Computed values

With DFT-PBEsol, we obtain for TaWNb2P4 (Fmm2) (keeping the TaWMo2P4 lattice) a DOS within ~0.2 eV of E_F of 0.289 states/eV per atom.
Calculations on CoNi2Ga3 (P4/mmm) with DFT-HSE06 yield a DOS within ~0.2 eV of E_F of 0.242 states/eV per atom.
Calculations on Ta2GaC (R-3m) with DFT-PBEsol yield a DOS within ~0.2 eV of E_F of 0.458 states/eV per atom, a mean magnitude of the group velocity on the Fermi surface of 5.103 10⁵ m/s, a direction-averaged ω_p of 5.209 eV, a ħω_p,ab of 5.302 eV, a Drude plasma frequency for light polarized along c of 5.020 eV and an orientationally averaged ρλ figure of merit of 11.35 10⁻¹⁶ Ω m².
With DFT-PBEsol, we obtain for RuCoPbO6 (P312) (external pressure of 2 GPa) a DOS within ~0.2 eV of E_F of 0.419 states/eV per atom, a degree of spin polarisation around E_F of 37.82 % and a maximum spin magnetic moment on a single atom of 0.543 Bohr magnetons.
Calculations on CuGaSn (Fmmm) with DFT (LDA) yield a DOS within ~0.2 eV of E_F of 0.380 states/eV per atom.
With DFT-PBEsol, we obtain for RuRhPtAl3 (Amm2) a DOS within ~0.2 eV of E_F of 0.218 states/eV per atom, a Voigt–Reuss–Hill shear modulus of 111.8 GPa, an E_VRH of 286.0 GPa, a ν_VRH of 0.279, an aggregate compressional wave velocity V_P of 6.065 km/s and a v_t (polycrystal) of 3.361 km/s.
With DFT (LDA), we obtain for HfNb (Cmmm) a DOS within ~0.2 eV of E_F of 1.569 states/eV per atom and a mean magnitude of the group velocity on the Fermi surface of 4.401 10⁵ m/s.
With rev-vdW-DF2, we obtain for Zr6InSi (Pm-3) a DOS within ~0.2 eV of E_F of 1.337 states/eV per atom.
With rev-vdW-DF2, we obtain for LaScNi2Sn2 (P-3m1) (external pressure of 2 GPa) a DOS within ~0.2 eV of E_F of 0.485 states/eV per atom.
Calculations on La2YNi2 (Cmmm) with DFT-HSE06 yield a DOS within ~0.2 eV of E_F of 0.541 states/eV per atom.
With DFT-r2SCAN, we obtain for W2TiSiC4 (P3m1) a DOS within ~0.2 eV of E_F of 0.464 states/eV per atom.
With revTPSS, we obtain for Hf2InN (P63/mmc) a DOS within ~0.2 eV of E_F of 0.351 states/eV per atom.
Calculations on Ti4TaV3Mn2 (Amm2) (+2% [100] uniaxial strain) with DFT (LDA) yield a DOS within ~0.2 eV of E_F of 1.459 states/eV per atom.
Calculations on Ga2Al2N3As (Pmm2) with DFT-PBEsol yield a DOS within ~0.2 eV of E_F of 0.126 states/eV per atom.
With DFT-PBEsol, we obtain for Cu3Co4Ge2 (P-3m1) a DOS within ~0.2 eV of E_F of 0.811 states/eV per atom, a degree of spin polarisation around E_F of -48.96 %, a Voigt–Reuss–Hill shear modulus of 70.88 GPa, an E_VRH of 190.6 GPa, an elastic stiffness c11 of 340.4 GPa and an elastic stiffness c12 of 156.9 GPa.
With AM05, we obtain for TaTiMo2 (C2/m) a DOS within ~0.2 eV of E_F of 1.096 states/eV per atom and a mean magnitude of the group velocity on the Fermi surface of 4.602 10⁵ m/s.
Calculations on LaZnGa (P63/mmc) with MS2 yield a DOS within ~0.2 eV of E_F of 0.698 states/eV per atom.
Calculations on La2CdAl7 (P4mm) with DFT-HSE06 (remark: doubtful: the average over energy may be far from the value at the Fermi level itself, and can even change the other way) yield a DOS within ~0.2 eV of E_F of 0.362 states/eV per atom.
Calculations on CaGeO (P4/nmm) with WC yield a DOS within ~0.2 eV of E_F of 0.213 states/eV per atom.
With GAM, we obtain for SrZrAg2Zn2 (P-3m1) a DOS within ~0.2 eV of E_F of 0.725 states/eV per atom.
With DFT-HSE06, we obtain for SrMg2PtIn (I4mm) a DOS within ~0.2 eV of E_F of 0.469 states/eV per atom.
Calculations on TaIr2In (I4/mmm) with DFT-PBEsol yield a DOS within ~0.2 eV of E_F of 0.332 states/eV per atom, a mean magnitude of the group velocity on the Fermi surface of 3.476 10⁵ m/s, a Voigt–Reuss–Hill shear modulus of 101.4 GPa, an E_VRH of 269.0 GPa, an elastic stiffness c11 of 338.3 GPa and an elastic stiffness c12 of 221.0 GPa.
Calculations on SrMg3Pd2 (P6/mmm) with HSE12 yield a DOS within ~0.2 eV of E_F of 0.346 states/eV per atom.
Calculations on ZrWMoN2 (Cc) with DFT-r2SCAN yield a DOS within ~0.2 eV of E_F of 0.380 states/eV per atom.
Calculations on L12 Ni3In (-1% [110] uniaxial strain) with PBEsol+SOC yield a DOS within ~0.2 eV of E_F of 1.072 states/eV per atom, a maximum spin magnetic moment on a single atom of 0.237 Bohr magnetons and a largest orbital moment magnitude on any atom of 0.020 Bohr magnetons.
With TPSS, we obtain for MgZrIrRh (F-43m) (keeping the MgTiIrRh lattice) a DOS within ~0.2 eV of E_F of 0.199 states/eV per atom and a mean magnitude of the group velocity on the Fermi surface of 4.859 10⁵ m/s.
With DFT (LDA), we obtain for Ba3MgO (Pm-3m) a DOS within ~0.2 eV of E_F of 1.038 states/eV per atom, a Voigt–Reuss–Hill shear modulus of 13.56 GPa, an E_VRH of 36.24 GPa, an elastic stiffness c11 of 47.46 GPa, an elastic stiffness c12 of 31.50 GPa and an elastic stiffness c44 of 19.35 GPa.
Calculations on RuCuAl2 (Cmme) with DFT-PBEsol yield a DOS within ~0.2 eV of E_F of 0.481 states/eV per atom.
With N12, we obtain for PtIn2 (Fm-3m) (strained +4.5% in shear between [110] and [001]) a DOS within ~0.2 eV of E_F of 0.383 states/eV per atom, a mean magnitude of the group velocity on the Fermi surface of 11.18 10⁵ m/s, an energy relative to the unstrained structure of 4.262 meV atom⁻¹ and a shear stress τ of 1.477 GPa.
Calculations on Ga4PBiSb2 (Pmm2) with DFT-PBEsol yield a DOS within ~0.2 eV of E_F of 0.039 states/eV per atom, a Voigt–Reuss–Hill shear modulus of 31.23 GPa, an E_VRH of 78.60 GPa, a ν_VRH of 0.258, an aggregate compressional wave velocity V_P of 4.034 km/s and a v_t (polycrystal) of 2.303 km/s.
Calculations on Sc2MnAuC (P4/mmm) (at 2 GPa) with DFT-PBEsol (remark: not the ground state) yield a DOS within ~0.2 eV of E_F of 0.700 states/eV per atom and a maximum spin magnetic moment on a single atom of 0.000 Bohr magnetons.
With DFT-PBEsol, we obtain for Sb2AlAs3 (P-3m1) a DOS within ~0.2 eV of E_F of 0.382 states/eV per atom, a Voigt–Reuss–Hill shear modulus of 33.83 GPa, an E_VRH of 88.85 GPa, an elastic stiffness c11 of 117.8 GPa, an elastic stiffness c12 of 49.35 GPa and an elastic stiffness c13 of 69.31 GPa.